At the DFT-r2SCAN level, the (001) surface of YPt5Al (space group P4/mmm) shows an E_surf of 1.8 J m-2.
At the DFT-r2SCAN level, Li₄MgO₃ (space group R-3m) shows a B0 of 106 GPa.
At the DFT-r2SCAN level, Ca₂CuGa₂P₃ (space group P-6m2) shows a net magnetization of 0.0 μ_B/atom.
According to DFT-r2SCAN, Ni₈Cu₆Zn (space group P-3m1) (remark: the magnetic order is undecided) has a net magnetization of 0.0 μ_B/atom.
At the a fit to the RPA's screening (on r²SCAN's bands) level, Ba₅SrMg₂Si₄O₁₆ (space group P2) shows a range-separation parameter μ of 1.40 Å⁻¹.
At the r²SCAN+rVV10 level, β-GaS (space group P6₃/mmc) shows a shear modulus G of 23 GPa and a Young's modulus of 57 GPa.
At the r²SCAN+rVV10 level, ScHf₃P₄ (space group Pm-3m) shows a density of 8.20 g/cc, a cohesive energy per atom of 6.30 eV/atom and an electronic density of states at the Fermi level N(EF) of 0.36 per eV per atom.
At the DFT-r2SCAN level, the (11-20) lithium niobate-type ZnGeO₃ surface shows an E_surf of 1.3 J m-2.
According to r²SCAN+rVV10, CsRbAl₂Te₄ (space group C2/c) has a shear modulus G of 9 GPa and a Young's modulus of 23 GPa.
According to DFT-HSE06, Sc3AlO6 (space group Ia-3) has a theoretical direct band gap of 4.80 eV.
At the DFT-r2SCAN level, Zr₂TiNi₂ (space group Pnnm) shows a B0 of 133 GPa.
At the r²SCAN+rVV10 level, LaAlTeO₆ (space group P-31c) shows a ΔEf of -2.6 eV/atom.
At the DFT-r2SCAN level, BiZnReO₆ (space group P2₁2₁2) shows a ΔEf of -1.6 eV/atom.
At the DFT-HSE06 level, W₂Te₃Se (space group Cmce) shows a theoretical energy band gap of 1.3 eV.
According to r²SCAN+rVV10, Mg8MoCd8Sn15As32 (space group P-4) has a B0 of 57 GPa.
According to DFT-PBEsol, interstitial H in Ta3Re (space group Immm) has a binding energy Eb of one inserted H atom of 0.12 eV, a relaxation volume of one H interstitial of 2.9 Å³ and a change in total cell magnetisation on addition of one hydrogen atom of 0.00 μ_B.
At the DFT-HSE06 level, Mn₃Po(SeO₃)₈ (space group P-1) shows a density of 4.13 g/cc and an E_compound − E_competing phases of 17 meV per atom.
According to r²SCAN+rVV10, ZnAl₂GeAs₄ (space group I-4) has a shear modulus G of 44 GPa and a Young's modulus of 111 GPa.
According to DFT-r2SCAN, Ni₃RhPt₂ (space group P2/m) has a shear modulus G of 97 GPa and a Young's modulus of 255 GPa.
According to HSE06+D3, ThS₂ (space group P6₃/mmc) has a theoretical energy band gap of 1.2 eV.
At the r²SCAN+rVV10 level, the (201) surface of Li2BeZnGa2As4 (space group P-4m2) shows an E_surf of 0.8 J m-2.
According to r²SCAN+U, K₃Mo₄O₁₂ (space group C2/m) has a theoretical energy band gap of 2.7 eV.
At the DFT-r2SCAN level, the (001) Ag₄In₄(TeO₄)(SO₄)₇ surface (space group Cm) shows an E_surf of 0.3 J m-2.
At the r²SCAN, from the Fermi surface level, TiNiCu₂ (space group I4/mmm) shows a mean plasma frequency of 3.96 eV.